With DFT-r2SCAN, we obtain for C_P-doped InAlP₂ (P-4m2) at 6.25% site fraction, 1.4×10²¹ C/cm³ (ordered alloy, periodic dopants in charge state q = 0, undoped lattice parameters from r2SCAN, w/o SOC) (remark: not checked against measurements) a relative band velocity at EF (doped/undoped, with the dopant-array band-folding correction) of 0.96, an unfolded-band spectral weight at kF of 98 %, a site-projected band weight on C (Fermi surface) of 4.6 % and a band weight on replaced host atom (undoped, at FS) of 4.8 %.